Simulation summary

crystal	system	functional	remark	result
amorphous SiO2 with 4.1 OH per nm²	reaction O-SiH2Me* + H2O → O-SiHMe(OH)* + H2 (co-reactant's ligand exchange; following O-H* + SiH3Me → O-SiH2Me* + H2; the grafted Si is bonded to one O of the surface), 1.45 nm² cell	r²SCAN+rVV10	not checked against measurements; one patch of a glass that a learned potential made	E_ads before reaction (negative = bound) -0.70 eV; overall reaction energy ΔE (isolated reactants → isolated products) -1.30 eV; reaction energy from separated reactants to separated products at the most favorable site found -1.37 eV; E(adsorbed products before desorption) − E(separated reactants) -1.34 eV; energy change on desorption of the product molecule (adsorbed → gas) 0.03 eV
clean Si(001)-2×1	reaction SiH3Cl(g) → SiH2Cl* + H* (dissociative adsorption) at facing atoms of two dimer rows (bare Si and bare Si), 2.36 nm² cell	HSE06-D3(BJ)//r²SCAN+rVV10	not checked against measurements	E_ads before reaction (negative = bound) -0.67 eV